First-principles data

compound; space group; theory; remark; energy of mixing from P and As in the Cmce structure [meV/atom]
AsP3; P-1; PBEsol; doubtful: it includes the strain energy of another functional's geometry; 23.88